{"formula": "rhombohedral ordered AgTa0.5Nb0.5O3", "sg": "R-3", "xc": "MACE-MPA-0 (machine-learned potential)", "elastic modulus C44 [GPa]": 66.90, "Poisson's ratio from the Hill-averaged bulk and shear moduli": 0.314, "longitudinal sound velocity vl (polycrystalline) [km s⁻¹]": 5.765, "polycrystalline shear wave velocity [km s⁻¹]": 3.003, "Debye temperature from elastic constants [K]": 430.3}